Calculated properties

a mean-field microkinetic model on RPBE//rev-vdW-DF2 (worse than guessing on published processes) predicts that thermal ALD of TiSi2 on Si/Ti-terminated C54-TiSi2(131) (axes a < b < c) from Ti(N(CH3)2)2Cl2, then Si2H6 (doses: 10 Pa for 2 s then 100 Pa for 10 s, with 5 s purges) (remark: this model missed its lab check; growth from the precursor alone may be false; the model has no sink for the precursor's carbon, so any that stays limits growth; saturation is unsure, as dense layers rebuild the surface; no growth of TiSi2, with solid C favoured; that may be false, as this functional puts deposition too far uphill) has a net Si loading per cycle at T = 200 °C of 0.00 atoms/nm² and a net Ti loading per cycle at T = 200 °C of 0.00 atoms/nm².
PBEsol ΔSCF on r²SCAN+rVV10 geometries predicts that an N atom (in C9H24HfN3; bonded to 2 C and Hf, and to Zr of the surface) of the adsorbed product of the step O-H* + Hf(NEtMe)4 → O-Hf(NEtMe)3* + HNEtMe on (-111)-oriented monoclinic ZrO2 with a hydroxylated surface holding 2.3 terminal OH, 2.3 bridged OH and 2.3 H2O per square nanometre (adsorbed at an areal density of 0.75/nm²) (remark: not checked against measurements; the product may have lower forms) has a ΔBE(N 1s) relative to N bonded to 2 C and 1 Hf in Hf(NEtMe)4(g) of -0.30 eV.
r²SCAN on HSE06 geometries gives the N-Ga pair (N_{Ge}–Ga_{Ge}) in diamond-cubic germanium (at the measured lattice, charge -1, spin 1/2, about C3v symmetry, nucleus: N with 3 Ge at 2.08 Å and 1 Ga at 2.14 Å, part of the defect, 2.08 Å from the atom with the most spin) (remark: the cell is far too small for this state; sensitive to the k-mesh; in a test radical the isotropic part was over 25% off the all-electron value) a ¹⁴N isotropic hyperfine coupling constant of 135 MHz and a ¹⁴N anisotropic hyperfine constant b (A∥ = a + 2b) of 1.14 MHz.
PBE0-D3(BJ)/SMD//B3LYP-D4 predicts that the aq. reaction producing SiH3(CH2CH3) + SiF4 from HF + SiF3(CH2CH2SiH3) (undissociated species, c = 1 mol/L, pure H2O as implicit solvent only) (remark: checked against only a few measurements; the continuum hydrates HF too weakly) has a ΔG of reaction (25 °C) of -98.1 kJ mol⁻¹.
r²SCAN predicts that the vacancy-S pair (V_{Ga}–S_{O}) in monoclinic gallium sesquioxide (Ga site with 4 O at avg. 1.84 Å and O site with 4 Ga at avg. 2.01 Å, spin moment 1 μB for charge +2 and 0 μB for charge +1, metastable state at charges +2 and +1) (remark: it has rearranged away from the named sites; one charge is never the lowest (negative U); the same atoms are lower as another defect; such values missed their lab check) has an emission FWHM at 0 K for electron capture in charge state +2 of 0.56 eV.
r²SCAN gives Bi diffusion by exchange with a vacancy in WC (tungsten monocarbide) [P-6m2] (C sublattice, paired with V_C, rich limits at the elemental references or the onset of spontaneous vacancy formation, other compounds not considered) (remark: this method missed its lab check; diffusion in real samples may be far faster) a Q with thermal equilibrium vacancies (W-rich limit) of 6.16 eV and a Q with thermal equilibrium vacancies (C-rich limit) of 6.62 eV.
r²SCAN on r²SCAN+rVV10 geometries gives the reaction Si-O + H2 → Si-H + H-O of one molecule with one Si-O bond in densified amorphous SiO2 network (single typical site: bond length 1.62 Å, Si under attack with 4 O neighbors, departing O with 2 Si neighbors and a bond angle of 137°) (remark: barely checked against measurements; the glass is a bond-switching model; probably about 0.2 eV too low, to judge by coupled cluster on molecules) a relative TS energy ΔETS (w.r.t. the gas-phase reactant and guest-free glass) of 2.85 eV and an activation barrier ΔE‡ referenced to the molecule's most stable precursor state at the bond of 2.34 eV.
DD-PBE0 on HSE06 geometries gives an Ir interstitial in beta-trisilicon tetranitride [P63/m] (charge +2, spin 1/2, about Ci symmetry, nucleus: Si with 4 N at 1.72 to 1.81 Å, 3.45 Å from the atom with the most spin, mean of 2 alike) (remark: the isotropic part lacks core polarization) an isotropic hyperfine constant a(²⁹Si) of 1.71 MHz and a ²⁹Si anisotropic HFCC A_aniso (A∥ = A_iso + 2A_aniso) of -0.29 MHz.
r²SCAN gives an O atom (bonded to 2 In, 1 Ga and 1 Zn; 3.04 Å from the defect) at an O vacancy holding one H (charge -1; as H on metal; the missing O was bonded to 2 In and 2 Zn; nearest metals Zn at 1.7 Å, Zn at 1.9 Å, In at 2.4 Å, Zn at 2.5 Å and Ga at 3.2 Å) in amorphous indium gallium zinc oxide with an atomic ratio of In:Ga:Zn = 3:1:1 (remark: not checked against measurements; a learned potential made the glass; it may ionize in a larger cell; metals trap two of the electrons, and in HSE06 such forms are almost never as stable as charge +1; includes a lasting rearrangement of the glass; without the cell's charged background, about 0.2 eV higher per unit of positive charge; with the core hole its sign may differ) an initial-state ΔBE(O 1s) vs. the O mean in the defect-free film of 0.75 eV and a change in the atom's initial-state O 1s binding energy on introducing the defect of 0.08 eV.
HSE06 predicts that Hf on Al's site next to Hf on Al's site in wurtzite AlN [P63mc] (charge 0, spin 1, about Cs symmetry, nucleus: Al with 4 N at 1.88 to 1.89 Å, 3.27 Å from the atom with the most spin, mean of 2 alike) (remark: the ground state is unsure; the isotropic part lacks core polarization) has a ²⁷Al Fermi contact coupling A_iso of 10.4 MHz and a ²⁷Al dipolar hyperfine coupling b (A∥ = a_iso + 2b) of 0.76 MHz.
r²SCAN gives C on O's site next to La on Hf's site in monoclinic HfO2 [P21/c] (on the O site with 4 Hf neighbours at a mean 2.20 Å, net spin 1 μB at charge -2 and 0 μB at charge -3, in a metastable form at charge -3) (remark: the pair isn't bound at some charges) a mass-weighted displacement ΔQ between charge states -2 and -3 of 2.75 amu^½ Å and a maximum displacement of any atom between the q = -2 and q = -3 geometries of 0.11 Å.
HSE06-D3(BJ)//r²SCAN+rVV10 predicts that the reaction O-H* + O-Sn(NMe2)3* → (O)2Sn(NMe2)2* + HNMe2 (later ligand exchange; following O-H* + Sn(NMe2)4 → O-Sn(NMe2)3* + HNMe2; the grafted Sn is bonded to one O of the surface) on Si(100)-2×1 slab with one OH on every dimer atom on one side of the row and one H on every dimer atom on the other (A_cell = 1.18 nm²) (remark: its k-points omit Γ, so the gap may be too wide) has a calculated electronic gap of the thin slab model with its surface states prior to the reaction step of 1.98 eV, a vacuum-aligned highest occupied eigenvalue of the initial slab of -4.56 eV, an E_LUMO − E_vac of the slab before reaction of -2.59 eV and a calculated thin-slab band gap including surface states at the transition state of 1.92 eV.
PBEsol on rescaled r²SCAN geometries gives B bound to the Co vacancy in CoSi2 (cobalt disilicide) [Fm-3m] (B coordinated by 8 Si, vacancy formation energy included, B from B2H6 releasing H2, removed Co referenced to elemental Co) (remark: not checked against measurements) a solution energy E_sol excluding zero-point energy of 1.69 eV and a solution energy E_sol with r²SCAN ZPE of 1.33 eV.
HSE06 gives oxygen vacancy near the Al2SiO5/GaN(0001) interface (interface 2 between GaN (N face, (000-1)) and amorphous Al2SiO5, 4.8 Å into the Al2SiO5, 3 Al nearest neighbours) (remark: one site in one model) a net spin moment, q = +2 of 0.00 Bohr magnetons and a minimum aluminum–aluminum separation across the vacancy in the +2 charge state of 2.91 Å.
r²SCAN+rVV10//rev-vdW-DF2 gives CH3OH* → CH3* + OH* on CH2CHCH2-precovered Rh(111) (3.0 CH2CHCH2/nm²) (slab cell with a surface area of 1.01 nm²) (remark: the same calculation in rev-vdW-DF2 missed its lab check on clean surfaces' barriers; a lower path, on which other bonds change too, may exist; the slab's lower magnetic state isn't used; it binds differently on the clean surface) a change in apparent activation energy relative to the clean surface, both measured from the gas phase of 0.30 eV.
r²SCAN with HSE06 band edges predicts that substitutional Co on the Pb site in orthorhombic perovskite lead(II) zirconate [Pbam] (site 4g (4 × O at mean 2.50 Å), optimal growth conditions for the defect, Δμ(Co) = 0 eV and Δμ(Pb) = -0.06 eV referenced to the elements) (remark: the defect may not keep this charge in a larger cell; not checked against measurements) has an E_f(q = +5, EF = E_VBM) of -1.06 eV.
r²SCAN + T-matrix and Boltzmann transport predicts that Fe on Si's site in 4H-SiC [P63mc] (4H polytype, hexagonal (h) Si site, charge +2, 2 unpaired electrons, no free-carrier scattering, 1e20 defects/cm³, averaged over directions) (remark: this method missed its lab check on dopants that give free carriers; the defect's scattering is probably a little low; leaves out scattering by the defect's spin or reorientation) has a κL at 200 K of 415 W m-1 K-1, a κL at 400 K of 162 W m-1 K-1 and a κL at 600 K of 106 W m-1 K-1.
harmonic transition-state theory on r²SCAN+rVV10//rev-vdW-DF2 gives the reaction SiBr2I2* → SiBrI2* + Br* on Mo/Si-terminated tetragonal MoSi2(110) (remark: the same calculation in rev-vdW-DF2 missed its lab check on barriers; the barrier may be too low, as DFT didn't follow the whole path) a log10 kf(200 °C) in s⁻¹ of 9.6, a log10 kf(300 °C) in s⁻¹ of 10.1, a log10 kf(400 °C) in s⁻¹ of 10.5, a base-10 logarithm of the per-site reverse rate constant in s⁻¹ at 300 °C and unit coverages of 2.5 and a base-10 logarithm of the reactive sticking coefficient at 300 °C of 0.0.
r²SCAN gives Re migration by the vacancy mechanism in IrAl [Pm-3m] (on Al's site, paired with a vacancy of Al) (remark: not checked against measurements; the ideal crystal is unstable in this method; an upper bound; activation energies built on it missed their lab check) a migration barrier in all three dimensions of 3.03 eV and an energy of the highest solute–vacancy exchange transition state above the lowest-energy solute–vacancy pair of 2.27 eV.
HSE06 on r²SCAN+rVV10 geometries predicts that B3 (zinc blende) GaN containing 18.8 at.% substitutional Mg (cation-site basis) and 6.25% compensating V_N (N-site basis) (σ = 0, single SQS configuration, Ga39Mg9N45) (remark: not checked against measurements) has an energy referenced to the wurtzite polymorph of 44.9 meV per formula unit.
harmonic transition-state theory on RPBE//rev-vdW-DF2 gives the splitting of adsorbed HCHO into adsorbed CH2 and one oxygen adatom on the nitrogen-terminated (10-11) plane of epsilon-phase TaN a log10 kf(200 °C) in s⁻¹ of 4.6, a log10 kf(300 °C) in s⁻¹ of 6.2, a log10 kf(400 °C) in s⁻¹ of 7.2, a base-10 logarithm of the per-site reverse rate constant in s⁻¹ at 300 °C and unit coverages of -7.3 and a base-10 logarithm of the reactive sticking coefficient at 300 °C of 0.0.
r²SCAN predicts that ZrC (zirconium(IV) carbide) [Fm-3m] (under uniaxial tension along [111], all other stress components relaxed) (remark: past the first instability in r2SCAN) has a transverse strain perpendicular to the loading direction and to [1-10] at 17.5% tensile strain of -2.4 %, a transverse strain perpendicular to the loading direction and to [1-10] at 20% tensile strain of -2.7 %, a transverse strain perpendicular to the loading direction and to [1-10] at 22.5% tensile strain of -2.9 %, a transverse strain perpendicular to the loading direction and to [1-10] at 25% tensile strain of -3.2 %, a transverse strain perpendicular to the loading direction and to [1-10] at 27.5% tensile strain of -3.5 % and a transverse strain perpendicular to the loading direction and to [1-10] at 30% tensile strain of -3.7 %.
LC-ωPBE-D3(BJ)/SMD//B3LYP-D4 predicts that the reaction of neutral HF with SiF3-CH2OH in water that breaks the Si-C bond (cluster model of an as-made or post-plasma low-k film) (microsolvated by 3 extra waters, 1 mol/L etchant, associative route) (remark: this method missed its lab check; the change with temperature is unreliable) has a log10 of the pseudo-first-order Eyring rate constant per bond in s⁻¹ at 80 °C and 1 mol/L etchant of -6.6.
r²SCAN+rVV10 predicts that the reaction 1/2 O2(g) → O(surface) on initially clean Ag(100) after adsorption of 6.0 O atoms per nm² (1.33 nm² slab cell) (remark: this method missed its lab check) has a mean differential reaction energy over the range from zero to this coverage of -0.85 eV and a mean differential reaction energy over the coverage step from 3.0 per nm² to this coverage of -0.67 eV.